Computed values

1. tungsten(IV) telluride, isolated sheet, in-plane strain: +0.5%, biaxial: r²SCAN strain energy per atom 0.607 meV per atom, mean in-plane stress (σxx + σyy)/2 (negative in compression) 0.560 N/m
2. ordered In0.25Ga0.75Sb in P3m1, (0001) biaxial strain, ε∥ = +3%, ε⊥ = 0: PBEsol+D3(BJ) strain energy per atom 18.62 meV per atom, mean in-plane stress (negative in compression) 3.385 GPa
3. Na2O in Fm-3m, +3% shear strain between [001] and [110]: optB88-vdW strain energy per atom 1.530 meV per atom, stress in shear 1.018 GPa
4. rubidium hexafluorostannate(IV) in P-3, +5.4% [0001]/[1-100] shear strain: GGA-PBE strain energy per atom 1.132 meV per atom, stress in shear 0.361 GPa
5. beryllium monoxide in F-43m, -0.8% (111) biaxial strain: r²SCAN strain energy per atom 1.798 meV per atom, mean in-plane stress (negative in compression) -4.734 GPa
6. Mg2SO in P4/mmm, +0.5% (001) biaxial strain: PET-MAD-S 1.6+D3(BJ) (machine-learned potential) strain energy per atom 0.460 meV per atom, mean in-plane stress (negative in compression) 1.092 GPa
7. ordered ScGa0.5Al0.5O3 in Cm, +1.2% (100) biaxial strain: GGA-PBEsol strain energy per atom 1.742 meV per atom, mean in-plane stress (negative in compression) 2.309 GPa
8. ordered Ge0.75Si0.25 in Cm, +1.5% (001) biaxial strain: GFN1-xTB (tight binding) strain energy per atom 4.118 meV per atom, mean in-plane stress (negative in compression) 1.803 GPa
9. demicheleite-(I) (bismuth thioiodide), uniaxially strained by -3% along [100]: LDA strain energy per atom 3.939 meV per atom, uniaxial tensile stress (negative in compression) -1.486 GPa
10. ordered Zn0.5Cd0.5Te in P-4m2, +2.4% (001) biaxial strain: r²SCAN strain energy per atom 5.555 meV per atom, mean in-plane stress (negative in compression) 1.182 GPa
11. FePtNi2 in Pmma, +2.4% uniaxial deformation along [100], cell otherwise fixed: PET-OMat-S (machine-learned potential) strain energy per atom 7.128 meV per atom, uniaxial tensile stress (negative in compression) 7.371 GPa
12. shandite-type Ni3Sn2S2 in R-3m, +3% biaxial strain in the (11-20) plane: PET-MAD-S 1.6 (machine-learned potential) strain energy per atom 10.14 meV per atom, mean in-plane stress (negative in compression) 3.024 GPa
13. Hf3TiS8, sheet, +1% biaxial strain in its plane: GGA-PBEsol strain energy per atom 2.185 meV per atom, mean in-plane stress (σxx + σyy)/2 (negative in compression) 0.945 N/m
14. InSbTe3, isolated sheet, in-plane strain: +0.8%, biaxial: GGA-PBEsol strain energy per atom 0.610 meV per atom, mean in-plane stress (σxx + σyy)/2 (negative in compression) 0.599 N/m
15. Ge2SiN4 in I-42d, -2.4% (001) biaxial strain: PET-OMat-S (machine-learned potential) strain energy per atom 11.53 meV per atom, mean in-plane stress (negative in compression) -6.802 GPa
16. stishovite (silicon(IV) oxide), +1.2% [100]/[001] shear strain: PET-MAD-S 1.6 (machine-learned potential) strain energy per atom 0.868 meV per atom, stress in shear 3.023 GPa